Computed values

r²SCAN+U predicts that manganese selenite in P2_1/c has a shortest Se–O bond length of 1.67 Å and a shortest Mn–O bond length of 2.06 Å.

r2SCAN meta-GGA predicts that the Zr-Ag-In compound ZrAgIn in P-6m2 has a C11 of 193 GPa, a C12 of 82.2 GPa, a C13 of 58.4 GPa, a C33 of 149 GPa and a C44 of 52.5 GPa.

r2SCAN meta-GGA predicts that Y4O4Te3 in Amm2 has an electron m* (∥ a) of 0.10 m_0, an electron effective mass along b of 2.4 m_0 and an electron effective mass along [001] of 8.7 m_0.

r²SCAN+rVV10 gives Co3PtSe8 (cobalt platinum selenide) in C2/m an electronic DOS at the Fermi energy of 0.52 per eV per atom.